Simulation summary

Eu2Mn(BO3)2 (No. 12) was studied in r²SCAN+U, where its effective electron mass along c* equals 0.64 m0, its effective electron mass in the a direction equals 0.91 m0 and its electron m* (∥ b) equals 1.0 m0.

Within r²SCAN, Rb2Ag(BF4)F2 (No. 1) is found to have a B–F nearest-neighbor distance of 1.40 Å, an Ag–F nearest-neighbor distance of 2.11 Å and a Rb–F nearest-neighbor distance of 2.76 Å.

Fe4OF7 (No. 4) was studied in r²SCAN+U shifted to the HSE06 gap, where its principal index of refraction at λ = 589 nm with vibration direction 20° from c equals 1.67, its refractive index along the b axis at 589 nm equals 1.71 and its principal refractive index at 589 nm (20° from a) equals 1.90.

the Y-Rh-In compound Y4RhIn3 (No. 123) was studied in r²SCAN, where its color coordinate L* equals 76, its CIELAB a* equals -1, its CIELAB yellow-blue coordinate b* equals -2 and its chroma (C*_ab) equals 2.

Within r²SCAN+rVV10 shifted to the HSE06 gap, barium uranium vanadium sulfide (Ba3U2VS9) (No. 164) is found to have a refractive index extrapolated to infinite wavelength of 2.92, a high-frequency relative permittivity of 8.52, a 589 nm refractive index of 2.46, a zero-frequency electronic birefringence Δn(0) of 0.055, an optical birefringence at 589 nm of 0.436 and a threshold energy for direct absorption of 1 per micrometer of 1.48 eV.

potassium hexahydridoplatinate (No. 225) was studied in r²SCAN, where its elastic shear modulus equals 10.0 GPa, its elastic modulus equals 25.3 GPa, its Poisson ratio equals 0.27, its D_calc equals 3.47 g cm⁻³, its bulk modulus of elasticity equals 18.3 GPa and its universal elastic anisotropy index equals 0.01.

Within r²SCAN, zirconium monosulfide (No. 129) is found to have a reflectance at 450 nm of 53 %, a reflectance at 550 nm of 61 %, a reflectance at 633 nm of 61 % and a reflectance at 650 nm of 61 %.

Within r²SCAN, hafnium nickel silicide (HfNi4Si2) (No. 136) is found to have a width of the hyperbolic region of 0.00 eV and a mean imaginary part of the interband dielectric function from 800 to 2500 nm of 46.

the Ca-Mg-Ir compound Ca3Mg7Ir4 (No. 12) was studied in r²SCAN, where its Ca 3d PDOS at E_F (states/eV/Ca atom) equals 0.18 and its Ir 5d PDOS at E_F (states/eV/Ir atom) equals 0.28.

Within r²SCAN+U, barium zirconium vanadium oxide (Ba4ZrV3O12) (No. 5) is found to have a conduction-band effective mass of 2.60 m0.

the Ba-Ru-Pt-Ga compound Ba2RuPtGa6 (No. 166) was studied in r²SCAN, where its density of states at the Fermi level equals 0.37 per eV per atom.

C4H4O4 (P21/c) was studied in r²SCAN+rVV10, where its electron density-of-states effective mass equals 5.2 m0, its effective DOS N_c (T = 300 K) equals 3e+20 cm^-3, its ΔE to next CB equals 0.00 eV, its effective hole mass equals 2.1 m0, its hole density-of-states effective mass equals 3.8 m0 and its effective density of states for holes at T = 300 K equals 1.9e+20 cm^-3.